Ta [No. 229], [110] tensile deformation with full transverse and shear relaxation / r2SCAN (remark: past the first instability in r2SCAN) / strain perpendicular to both the pulling direction and [001] at 40% axial extension -4.6 %
Ir [Fm-3m], in tension along [110], other stresses relaxed / r2SCAN (remark: past the first instability in r2SCAN) / strain perpendicular to both the pulling direction and [001] at 8.8% axial extension -1.1 % / strain perpendicular to both the pulling direction and [001] at 10% axial extension -1.2 % / strain perpendicular to both the pulling direction and [001] at 11.2% axial extension -1.4 % / strain perpendicular to both the pulling direction and [001] at 12.5% axial extension -1.6 %
Al2O3 [R-3c], corundum-type structure, in compression along [10-10], other stresses relaxed / r2SCAN / transverse strain ε_[-12-10] under an applied compressive strain of 0.8% 0.2 % / transverse strain ε_[-12-10] under an applied compressive strain of 2% 0.6 % / transverse strain ε_[-12-10] under an applied compressive strain of 4% 1.2 % / transverse strain ε_[-12-10] under an applied compressive strain of 6% 1.7 % / transverse strain ε_[-12-10] under an applied compressive strain of 8% 2.2 % / transverse strain ε_[-12-10] under an applied compressive strain of 10% 2.7 %
Ge [No. 227], uniaxial tension along [111] superimposed on a constant hydrostatic tensile stress of 2 GPa, other stress components relaxed, stress and strain relative to the hydrostatic state / r2SCAN / strain perpendicular to both the pulling direction and [1-10] at 1% axial extension -0.1 % / strain perpendicular to both the pulling direction and [1-10] at 2.5% axial extension -0.2 % / strain perpendicular to both the pulling direction and [1-10] at 5% axial extension -0.4 % / strain perpendicular to both the pulling direction and [1-10] at 7.5% axial extension -0.5 % / strain perpendicular to both the pulling direction and [1-10] at 10% axial extension -0.7 % / strain perpendicular to both the pulling direction and [1-10] at 12.5% axial extension -0.7 %
AlN [No. 186], ordered substitutional alloy with B occupying 1/8 of the Al sites, WZ structure, P3m1 Al7BN8 cell, charge state q = 0, tension ∥ [0001], other σij = 0 / r2SCAN / strain perpendicular to both the pulling direction and [2-1-10] at 8.8% axial extension -1.3 %
W [No. 229], [110] tensile deformation with full transverse and shear relaxation / r2SCAN / strain perpendicular to both the pulling direction and [001] at 15% axial extension -3.4 % / strain perpendicular to both the pulling direction and [001] at 17.5% axial extension -3.5 % / strain perpendicular to both the pulling direction and [001] at 20% axial extension -3.6 %
Co [No. 194], uniaxial tension along [2-1-10] superimposed on a constant hydrostatic tensile stress of 2 GPa, other stress components relaxed, stress and strain relative to the hydrostatic state / PBEsol / transverse strain along [0001] at 10% tensile strain -2.0 %
AsGa [No. 216], ordered substitutional alloy with S occupying 1/8 of the As sites, F-43m Ga8As7S cell, zero net charge, [111] tensile loading, transverse and shear stresses relaxed / r2SCAN / strain perpendicular to both the pulling direction and [1-10] at 1% axial extension -0.2 % / strain perpendicular to both the pulling direction and [1-10] at 2.5% axial extension -0.6 % / strain perpendicular to both the pulling direction and [1-10] at 5% axial extension -1.1 % / strain perpendicular to both the pulling direction and [1-10] at 7.5% axial extension -1.5 % / strain perpendicular to both the pulling direction and [1-10] at 10% axial extension -1.8 % / strain perpendicular to both the pulling direction and [1-10] at 11.2% axial extension -1.9 %